Computed values

| Compound | Space group | Case | Functional | Remark | Result | lab value |
|---|---|---|---|---|---|---|
| TlNaRb2F6 | No. 225 | In_Tl, on 1 of 4 sublattice sites | HSE12s | - | computed maximum gap around the Fermi energy 6.434 eV; computed ε(lowest unoccupied) − ε(highest occupied) 6.434 eV | - |
| InAg6SrBa | No. 156 | - | r²SCAN | - | D_calc 7.564 g/cm³; mean distance to the closest neighbouring atom 2.957 Å; lattice parameter a 6.314 Å; length of lattice vector c 6.276 Å; average distance between Sr and its 18 nearest neighbours 3.619 Å; average distance between Ba and its 18 nearest neighbours 3.627 Å | - |
| Co2AsTe2 | P63/mmc | sheet, 4 layers | PBEsol+DMFT | - | largest screened d-shell local moment in the paramagnetic phase 0.107 μB; max. d-shell μ_inst 1.352 μB; ratio of the quasiparticle effective mass to the band mass 1.250 | - |
| InAlCu2O4 | No. 10 | - | SOGGA | - | computed band-gap energy 1.0 eV | - |
| Pb3La5Se | No. 193 | - | HSE | - | average DOS within approximately ±0.4 eV of the Fermi level 0.528 states/eV per atom | - |
| Pd9HfMg2 | No. 123 | Cd_Mg, on 1 of 4 sublattice sites | HSE | - | average DOS within approximately ±0.4 eV of the Fermi level 0.532 states/eV per atom | - |
| Ni3CoNb2 | No. 194 | (10-10) facet, 4.1 Å slab | r²SCAN | - | average DOS within approximately ±0.2 eV of the Fermi level 0.799 states/eV per atom; spin polarization near the Fermi level -33.64 %; largest on-site spin moment 1.669 μB | - |
| Sr3Sn2O7 | Cmcm | Au substituting for Sn, 1 in 4 | GGA-PBEsol | doubtful | net magnetic moment of the simulation cell (spin only) 0.250 μB; largest on-site spin moment 0.096 μB | - |
| Ga2GeO5 | No. 58 | Nb_Ge, on 1 of 4 sublattice sites | BEEF-vdW | doubtful: the moment doesn't fit the electron count, so bands are partly filled on this k-mesh | net magnetic moment of the simulation cell (spin only) 0.893 μB; largest on-site spin moment 0.610 μB | - |
| In2Te | No. 164 | (0001) facet, 11.0 Å slab | LDA | - | average DOS within approximately ±0.2 eV of the Fermi level 0.439 states/eV per atom | - |
| Al2AgZr2 | No. 127 | neutral Ag_Zr, 40-atom cell, chemical potentials of the pure elements | optB88-vdW | doubtful: it includes the strain energy of another functional's geometry | formation energy 1.4 eV | - |
| Al6RhRuNb4 | No. 164 | - | RPA@r2SCAN | - | mixing energy relative to Nb2RhAl3 and Nb2RuAl3 in the P63/mmc structure -2.374 meV per atom | - |
| thortveitite-type In2Ge2O7 | C2/m | Se substituting for In, 1 in 6 | TASK | doubtful: a missing or small moment may come from starting with too little spin, or none | computed maximum gap around the Fermi energy 3.505 eV; computed ε(lowest unoccupied) − ε(highest occupied) 0.000 eV | undoped In2Ge2O7 (C2/m): band gap 4.43 eV |
| PbCdSn2Te4 | Pmmm | - | PET-OMat-S (machine-learned potential) | - | atomic volume 32 Å³ per atom | - |
| C14 Fe2Hf | No. 194 | Sc_Hf, on 1 of 12 sublattice sites | PET-OMat-S (machine-learned potential) | - | substitution energy E_sub 0.2 eV | - |
| Nb2V3Ta9 | No. 1 | - | HSE | - | average DOS within approximately ±0.4 eV of the Fermi level 1.105 states/eV per atom; mixing energy relative to Ta6Nb and V6Nb in the R-3 structure 33.35 meV per atom | - |
| Au3Ge2 | No. 2 | (110) facet, 8.9 Å slab | LDA | doubtful | average DOS within approximately ±0.2 eV of the Fermi level 0.352 states/eV per atom | - |
| PtFe2 | - | (001) slab, ~11 Å thick, outermost Fe replaced by Co | r²SCAN | - | average DOS within approximately ±0.2 eV of the Fermi level 0.701 states/eV per atom; spin polarization near the Fermi level -57.08 %; largest on-site spin moment 3.151 μB | - |
| Al5Ga5CdO16 | No. 8 | neutral V_O (site 12 of 12), 27-atom cell, chemical potentials of the pure elements | TM | doubtful: it includes the strain energy of another functional's geometry | formation energy 4.9 eV | - |
| Cu2Pt | No. 141 | (001) facet, 5.6 Å slab | r²SCAN | - | vacuum work function 5.3 eV | - |
| Al3Sc2Ge2 | No. 12 | (100) facet, 14.4 Å slab | r²SCAN | - | mean distance to the closest neighbouring atom 2.661 Å; separation of the film's two opposite outermost atomic planes 13.06 Å; min. internuclear distance 2.464 Å | - |
| In2Au5Sb2 | No. 164 | (0001) facet, 13.6 Å slab | r²SCAN | - | mean distance to the closest neighbouring atom 2.789 Å; separation of the film's two opposite outermost atomic planes 12.61 Å; min. internuclear distance 2.736 Å | - |
| D022 TaPd3 | I4/mmm | Y substituting for Pd (site 2 of 2), 1 in 27 | r2SCAN+D3(BJ) | - | average DOS within approximately ±0.4 eV of the Fermi level 0.483 states/eV per atom | - |
| SnCa2Te3 | No. 164 | - | PET-OMat-S (machine-learned potential) | - | incompressibility 37 GPa | - |